Q: What does HSE06 + one-dimensional multiphonon theory give for the S-Te pair (S_Si–Te_Si) in Si (net magnetization 1 μB (q = +1), 0 μB (q = 0)) (remark: depends on the cell's size; from an extrapolated curve; other routes probably dominate; such values missed their lab check badly, and real capture can be far faster)?
A: The electron capture cross-section σn at 300 K via direct multiphonon emission, defect charge q = +1 before capture is 7.8e-15 cm², the electron capture cross-section σn at 150 K via direct multiphonon emission, defect charge q = +1 before capture is 6.9e-15 cm², the electron capture cross-section σn at 450 K via direct multiphonon emission, defect charge q = +1 before capture is 9.3e-15 cm², the electron capture coefficient Cn at 300 K by direct multiphonon capture, initial charge state +1 is 1.6e-07 cm³/s and the activation energy of the electron capture cross-section near 300 K, charge state +1 is 0.01 eV.

Q: What does DD-r2SCAN + one-dimensional multiphonon theory with HSE06 coupling give for interstitial W in sapphire (Al₂O₃) (net magnetization 1 μB (q = +1), 0 μB (q = 0)) (remark: other routes probably dominate; depends on where the coupling is taken; such values missed their lab check badly, and real capture can be far faster)?
A: The electron capture cross-section σn at 300 K via direct multiphonon emission, defect charge q = +1 before capture is 4e-19 cm².

Q: What does HISS + one-dimensional multiphonon theory with HSE06 coupling give for C on O's site next to interstitial Li in α-quartz SiO2 in P3221 (net spin 1 μB at charge +2 and 2 μB at charge +1, in a metastable form at charge +1) (remark: one charge is never the lowest (negative U); the pair isn't bound at some charges; one vibration describes it poorly; from an extrapolated curve; near or past the s-wave limit, so it only shows fast capture; such values missed their lab check badly, and real capture can be far faster)?
A: The electron capture cross-section σn at 300 K via direct multiphonon emission, defect charge q = +2 before capture is 1.8e-13 cm².

Q: What does HSE06 + one-dimensional multiphonon theory give for N on B's site in h-BN in P63/mmc (net spin 0 μB at charge 0 and 1 μB at charge -1) (remark: a lower electronic state was found; the same atoms are lower as another defect; one vibration describes it poorly; such values missed their lab check badly, and real capture can be far faster)?
A: The electron capture cross-section σn at 300 K via direct multiphonon emission, defect charge q = 0 before capture is 1.5e-23 cm², the electron capture cross-section σn at 450 K via direct multiphonon emission, defect charge q = 0 before capture is 4.1e-21 cm², the electron capture coefficient Cn at 300 K by direct multiphonon capture, initial charge state 0 is 1.6e-16 cm³/s and the activation energy of the electron capture cross-section near 300 K, charge state 0 is 0.41 eV.